Calculated properties

HSEsol predicts that Ti8Ir5Ag3Sn6As2 (space group I-43m) has a cell volume per atom of 19 Å^3/atom.
DFT (PBEsol) gives Ca$_{10}$Sc$_2$N$_7$ (space group P$\bar{3}$m1, trigonal) a cell volume per atom of 20 Å^3/atom.